{"compound": "PtAs₂(100)/YInO₃(101̄0) interface", "method": "r²SCAN+rVV10 with HSE06 band edges", "VBO (PtAs₂ − YInO₃) [eV]": 2.41}
{"compound": "Cu₂CdGeTe₄(001)/cubic SrZrO₃(100) interface", "method": "r²SCAN+rVV10 with HSE06 band edges", "VBO (Cu₂CdGeTe₄ − SrZrO₃) [eV]": 1.80, "CBO (Cu₂CdGeTe₄ − SrZrO₃) [eV]": -2.53}
{"compound": "Ag₂SO₄(011)/Gd₃BiO₃(100) interface", "method": "r²SCAN+rVV10 with HSE06 band edges", "remark": "4f levels left out", "VBO (Ag₂SO₄ − Gd₃BiO₃) [eV]": -2.93, "CBO (Ag₂SO₄ − Gd₃BiO₃) [eV]": -0.39}
{"compound": "ZnTe(100)/cubic CuI(100) interface, lattice match 2", "method": "r²SCAN+rVV10 with dielectric-dependent hybrid r²SCAN band edges", "remark": "not checked against measurements", "VBO (ZnTe − CuI) [eV]": -0.35, "CBO (ZnTe − CuI) [eV]": -0.98}
{"compound": "F-43m CdTe(110) on P-4m2 CdZnTe2(100) [zincblende (110)]", "method": "HSE", "remark": "not checked against measurements", "VBO (CdTe − CdZnTe₂) [eV]": -0.08, "CBO (CdTe − CdZnTe₂) [eV]": -0.31}
{"compound": "I41/amd ZrSiO4(110) on P4/nmm PrOBr(001)", "method": "r²SCAN+rVV10 with HSE06 band edges", "remark": "4f levels left out", "VBO (ZrSiO₄ − PrOBr) [eV]": -1.65, "CBO (ZrSiO₄ − PrOBr) [eV]": -0.54}
{"compound": "WSe₂(0001)/AlWO₄(201̄) interface", "method": "r²SCAN+rVV10 with HSE06 band edges", "VBO (WSe₂ − AlWO₄) [eV]": 2.11, "CBO (WSe₂ − AlWO₄) [eV]": 1.19}
{"compound": "KErTe₂(0001)/InSe(0001) [P6̄m2] interface", "method": "r²SCAN+rVV10 with HSE06 band edges", "remark": "4f levels left out", "VBO (KErTe₂ − InSe) [eV]": 1.51, "CBO (KErTe₂ − InSe) [eV]": 2.06}
{"compound": "Pb₃O₄(100)/AlInAs₂(100) [zincblende (110)] interface", "method": "r²SCAN+rVV10 with HSE06 band edges", "VBO (Pb₃O₄ − AlInAs₂) [eV]": -0.34, "CBO (Pb₃O₄ − AlInAs₂) [eV]": 0.00}
{"compound": "LaNbO₄(110)/CaSO₄(001) interface", "method": "r²SCAN+rVV10 with HSE06 band edges", "VBO (LaNbO₄ − CaSO₄) [eV]": 1.21, "CBO (LaNbO₄ − CaSO₄) [eV]": -1.75}
{"compound": "AgAlSe₂(101)/CdSnP₂(101) interface", "method": "r²SCAN+rVV10 with dielectric-dependent hybrid r²SCAN band edges", "remark": "this method missed its lab check", "VBO (AgAlSe₂ − CdSnP₂) [eV]": -0.57, "CBO (AgAlSe₂ − CdSnP₂) [eV]": 0.92}
{"compound": "monoclinic Ga₂O₃(100)/KN₃(001) interface", "method": "r²SCAN+rVV10 with HSE06 band edges", "VBO (Ga₂O₃ − KN₃) [eV]": -0.31, "CBO (Ga₂O₃ − KN₃) [eV]": -1.66}
{"compound": "orthorhombic BiVO₄(010)/Lu₂O₃(100) interface", "method": "r²SCAN+rVV10 with HSE06 band edges", "VBO (BiVO₄ − Lu₂O₃) [eV]": -0.12, "CBO (BiVO₄ − Lu₂O₃) [eV]": -2.29}
{"compound": "InGaP₂(100) [zincblende (110)]/InGaAs₂(100) [zincblende (110)] interface", "method": "r²SCAN+rVV10 with HSE06 band edges", "remark": "not checked against measurements", "VBO (InGaP₂ − InGaAs₂) [eV]": -0.55, "CBO (InGaP₂ − InGaAs₂) [eV]": 0.68}
{"compound": "TmOI(001)/monoclinic Ga₂O₃(100) interface", "method": "r²SCAN+rVV10 with HSE06 band edges", "remark": "4f levels left out", "VBO (TmOI − Ga₂O₃) [eV]": 1.68, "CBO (TmOI − Ga₂O₃) [eV]": 1.52}
{"compound": "Cm AlGa3N4(010) [wurtzite (11-20)] on P3121 GeO2(10-10)", "method": "r²SCAN+rVV10 with HSE06 band edges", "VBO (AlGa₃N₄ − GeO₂) [eV]": 1.19, "CBO (AlGa₃N₄ − GeO₂) [eV]": -0.51}